Computed values

When acetylacetone (enol) adsorbed on α-cristobalite SiO2(101) with 2.4 OSiMe3 and 2.4 OH per nm² (coverage 0.61 per nm², reacted: C6H11O2 (with CH3 from the surface, on Si), 1 O-H bond opened and 1 O-H bond formed) is calculated with rev-vdW-DF2//r2SCAN+rVV10 (remark: not checked against measurements; one of several forms of this termination; other products may be lower), the reactive adsorption energy from the gas (negative if exothermic) is -1.17 eV.
We ran HSE06 (relaxed in HSE06) on the N dopant at the O site of amorphous In-Ga-O with cation ratio In:Ga = 1:1 (O site originally coordinated by two Ga at 1.88 and 1.90 Å and one In at 2.18 Å) (remark: a learned potential made the glass; not checked against measurements, and a related check on crystals missed; one site in one model; may include the glass's own relaxation) and found that its transition level below conduction band (+1/0) is 0.30 eV, its transition level below conduction band (0/-1) is 1.13 eV, its transition level above valence band (+1/-1) is 1.94 eV, its transition level above valence band (+1/0) is 2.35 eV and its transition level above valence band (0/-1) is 1.52 eV.